Calculated properties

Al3N4Y (Cm), Cr-on-Al substitution, chemically ordered alloy, 2a site, 4 N neighbors, mean bond length 1.95 Å, elemental reservoirs by hybrid DFT (HSE06) (remark: a hybrid suits this metal reservoir poorly; not checked against measurements) → formation energy with Fermi level in mid gap 2.27 eV, most stable charge with Fermi level in mid gap 0.00 e, formation energy with Fermi level at valence band top (charge +3) -0.21 eV, formation energy with Fermi level at valence band top (charge +1) 0.53 eV, formation energy with Fermi level at valence band top (charge 0) 2.27 eV, formation energy with Fermi level at valence band top (charge -1) 5.03 eV
silicon carbodiimide nitride (Aea2), Ge-on-Si substitution, Δμ_i = 0 for all elements, relative to the elemental phases by rev-vdW-DF2 with HSE06 band edges (remark: not checked against measurements) → formation energy with Fermi level in mid gap 2.83 eV, most stable charge with Fermi level in mid gap 0.00 e
zinc-blende InP (F-43m), Mn on In's site, with the pure elements as reservoirs by r²SCAN+rVV10 with HSE06 band edges (remark: not checked against measurements) → formation energy with Fermi level in mid gap 0.39 eV, most stable charge with Fermi level in mid gap -1 e
monoclinic gallia, Mn-on-Ga substitution, 4i Wyckoff site, 6 O neighbours, mean distance 2.00 Å, chemical potentials set to the elemental phases by hybrid DFT (HSE06) (remark: a hybrid suits this metal reservoir poorly; not checked against measurements) → formation energy with Fermi level in mid gap -0.14 eV, most stable charge with Fermi level in mid gap 1 e, formation energy with Fermi level at valence band top (charge +2) -2.44 eV, formation energy with Fermi level at valence band top (charge +1) -2.25 eV, formation energy with Fermi level at valence band top (charge 0) -0.10 eV, formation energy with Fermi level at valence band top (charge -1) 3.29 eV
3C-carborundum, Ta-on-C substitution, Δμ_i = 0 for all elements, relative to the elemental phases by rev-vdW-DF2 with HSE06 band edges (remark: not converged with the cell's size; not checked against measurements) → formation energy with Fermi level in mid gap 7.82 eV, most stable charge with Fermi level in mid gap 1 e
Zn2SnO4 (P4122), H on O's site, on the 8d site with 3 Zn + 1 Sn neighbours at a mean 2.04 Å, with the pure elements as reservoirs by hybrid DFT (HSE06) (remark: not checked against measurements) → formation energy with Fermi level in mid gap 2.44 eV, most stable charge with Fermi level in mid gap 1 e, formation energy with Fermi level at valence band top (charge +1) 0.77 eV
ferroelectric LiNbO3 (R3c), B on O's site, with the pure elements as reservoirs by hybrid DFT (HSE06) (remark: an unsure finite-size correction; not checked against measurements) → formation energy with Fermi level in mid gap -0.93 eV, most stable charge with Fermi level in mid gap 5 e, formation energy with Fermi level at valence band top (charge +5) -14.00 eV
zinc telluride (F-43m), Sb-on-Zn substitution, Δμ_i = 0 for all elements, relative to the elemental phases by rev-vdW-DF2 with HSE06 band edges (remark: not checked against measurements) → formation energy with Fermi level in mid gap 2.56 eV, most stable charge with Fermi level in mid gap 1 e
c-indium sesquioxide, Se-on-O substitution, Δμ_i = 0 for all elements, relative to the elemental phases by hybrid DFT (HSE06) (remark: not checked against measurements) → formation energy with Fermi level in mid gap 3.39 eV, most stable charge with Fermi level in mid gap 2 e, formation energy with Fermi level at valence band top (charge +4) -1.47 eV, formation energy with Fermi level at valence band top (charge +2) 0.79 eV, formation energy with Fermi level at valence band top (charge 0) 4.14 eV
2H-MoS2 (P63/mmc), Er on Mo's site, with the pure elements as reservoirs by hybrid DFT (HSE06) (remark: a hybrid suits this metal reservoir poorly; the guest's 4f shell is frozen; not checked against measurements) → formation energy with Fermi level in mid gap 0.46 eV, most stable charge with Fermi level in mid gap -1 e, formation energy with Fermi level at valence band top (charge -1) 1.18 eV, formation energy with Fermi level at valence band top (charge -2) 2.05 eV
α-aluminum trifluoride (R-3c), B-on-Al substitution, Δμ_i = 0 for all elements, relative to the elemental phases by hybrid DFT (HSE06) (remark: not checked against measurements) → formation energy with Fermi level in mid gap 6.29 eV, most stable charge with Fermi level in mid gap 0.00 e, formation energy with Fermi level at valence band top (charge +2) 3.50 eV, formation energy with Fermi level at valence band top (charge +1) 4.53 eV, formation energy with Fermi level at valence band top (charge 0) 6.29 eV, formation energy with Fermi level at valence band top (charge -1) 15.91 eV
Ta3N5 (Cmcm), interstitial As, with the pure elements as reservoirs by rev-vdW-DF2 with HSE06 band edges (remark: a lower state may be missing; not checked against measurements) → formation energy with Fermi level in mid gap 1.26 eV, most stable charge with Fermi level in mid gap 3 e
hexagonal lanthanum(III) oxide, Ni in an interstitial position, Δμ_i = 0 for all elements, relative to the elemental phases by r²SCAN with HSE06 band edges (remark: a lower state may be missing; not checked against measurements) → formation energy with Fermi level in mid gap 2.85 eV, most stable charge with Fermi level in mid gap 1 e
rutile TiO2 (P42/mnm), interstitial Ag, with the pure elements as reservoirs by rev-vdW-DF2 with HSE06 band edges (remark: a lower state may be missing; the guest may have taken a host atom's site; not checked against measurements) → formation energy with Fermi level in mid gap 3.23 eV, most stable charge with Fermi level in mid gap 1 e
monoclinic hafnium dioxide, Ti in an interstitial position, Δμ_i = 0 for all elements, relative to the elemental phases by r²SCAN with HSE06 band edges (remark: a lower state may be missing; an unsure finite-size correction; not checked against measurements) → formation energy with Fermi level in mid gap 0.36 eV, most stable charge with Fermi level in mid gap 3 e
Al7BN8 (Cm), Sb-on-Al substitution, ordered alloy, 4b site with 4 N nearest neighbors at an average distance of 1.90 Å, chemical potentials set to those of the pure elements by rev-vdW-DF2 with HSE06 band edges (remark: not checked against measurements) → formation energy with Fermi level in mid gap 6.06 eV, most stable charge with Fermi level in mid gap 2 e
B4 zinc(II) oxide, Cr in an interstitial position, Δμ_i = 0 for all elements, relative to the elemental phases by r²SCAN with HSE06 band edges (remark: a lower state may be missing; an unsure finite-size correction; not checked against measurements) → formation energy with Fermi level in mid gap -0.15 eV, most stable charge with Fermi level in mid gap 3 e
m-zirconium oxide, P-on-O substitution, Wyckoff 4e, first shell of 3 Zr + 1 O, mean neighbour distance 2.21 Å, atoms exchanged with the pure elements by rev-vdW-DF2 with HSE06 band edges (remark: not checked against measurements) → formation energy with Fermi level in mid gap 6.63 eV, most stable charge with Fermi level in mid gap 3 e
cubic strontium titanium oxide, B in an interstitial position, Δμ_i = 0 for all elements, relative to the elemental phases by hybrid DFT (HSE06) (remark: a lower state may be missing; not checked against measurements) → formation energy with Fermi level in mid gap -3.34 eV, most stable charge with Fermi level in mid gap 3 e, formation energy with Fermi level at valence band top (charge +3) -8.33 eV
C (Fd-3m), interstitial Ti, with the pure elements as reservoirs by rev-vdW-DF2 with HSE06 band edges (remark: a lower state may be missing; not converged with the cell's size; not checked against measurements) → formation energy with Fermi level in mid gap 16.59 eV, most stable charge with Fermi level in mid gap 0.00 e
cubic Y2O3 (Ia-3), N on O's site, with the pure elements as reservoirs by hybrid DFT (HSE06) (remark: not checked against measurements) → formation energy with Fermi level in mid gap 5.38 eV, most stable charge with Fermi level in mid gap -1 e, formation energy with Fermi level at valence band top (charge +3) 1.05 eV, formation energy with Fermi level at valence band top (charge +2) 2.23 eV, formation energy with Fermi level at valence band top (charge 0) 5.77 eV, formation energy with Fermi level at valence band top (charge -1) 8.20 eV
β-moly disilicide (P6_222), Se-on-Si substitution, Δμ_i = 0 for all elements, relative to the elemental phases by rev-vdW-DF2 with HSE06 band edges (remark: an unsure finite-size correction; not checked against measurements) → formation energy with Fermi level in mid gap 2.93 eV, most stable charge with Fermi level in mid gap 0.00 e
GaAl7N8 (Cm), interstitial Ta, an ordered alloy, with the pure elements as reservoirs by rev-vdW-DF2 with HSE06 band edges (remark: a lower state may be missing; an unsure finite-size correction; not checked against measurements) → formation energy with Fermi level in mid gap 9.64 eV, most stable charge with Fermi level in mid gap 3 e
Aurivillius-phase SBT (Cmc2_1), Cd-on-Bi substitution, Δμ_i = 0 for all elements, relative to the elemental phases by hybrid DFT (HSE06) (remark: not checked against measurements) → formation energy with Fermi level in mid gap 1.03 eV, most stable charge with Fermi level in mid gap -1 e, formation energy with Fermi level at valence band top (charge -1) 2.92 eV
monoclinic arsenic(III) selenide (P2_1/c), B-on-As substitution, Wyckoff 4e, CN = 3 (Se), ⟨d⟩ = 2.42 Å, μ = μ(pure element) for each species by rev-vdW-DF2 with HSE06 band edges (remark: not checked against measurements) → formation energy with Fermi level in mid gap 0.74 eV, most stable charge with Fermi level in mid gap 0.00 e
wurtzite beryllia (P6_3mc), H-on-O substitution, Δμ_i = 0 for all elements, relative to the elemental phases by r²SCAN with HSE06 band edges (remark: not checked against measurements) → formation energy with Fermi level in mid gap 6.71 eV, most stable charge with Fermi level in mid gap 1 e
zinc-blende CdS (F-43m), interstitial Co, with the pure elements as reservoirs by r²SCAN with HSE06 band edges (remark: a lower state may be missing; not checked against measurements) → formation energy with Fermi level in mid gap 0.93 eV, most stable charge with Fermi level in mid gap 2 e
beta-trisilicon tetranitride, Pb-on-Si substitution, Δμ_i = 0 for all elements, relative to the elemental phases by rev-vdW-DF2 with HSE06 band edges (remark: not converged with the cell's size; not checked against measurements) → formation energy with Fermi level in mid gap 7.27 eV, most stable charge with Fermi level in mid gap 0.00 e
zinc-blende aluminium arsenide, K-on-Al substitution, Δμ_i = 0 for all elements, relative to the elemental phases by r²SCAN with HSE06 band edges + a polaron self-interaction correction (remark: not converged with the cell's size; not checked against measurements) → formation energy with Fermi level in mid gap 3.61 eV, most stable charge with Fermi level in mid gap -1 e
cassiterite (stannic oxide), Gd-on-Sn substitution, Δμ_i = 0 for all elements, relative to the elemental phases by r²SCAN with HSE06 band edges (remark: the guest's 4f shell is frozen; not checked against measurements) → formation energy with Fermi level in mid gap -2.08 eV, most stable charge with Fermi level in mid gap -1 e
trigonal yttrium oxide fluoride, Si-on-F substitution, Δμ_i = 0 for all elements, relative to the elemental phases by r²SCAN with HSE06 band edges (remark: an unsure finite-size correction; not checked against measurements) → formation energy with Fermi level in mid gap 8.84 eV, most stable charge with Fermi level in mid gap 3 e
BN (F-43m), Zn on B's site, with the pure elements as reservoirs by rev-vdW-DF2 with HSE06 band edges (remark: not converged with the cell's size; not checked against measurements) → formation energy with Fermi level in mid gap 5.91 eV, most stable charge with Fermi level in mid gap -1 e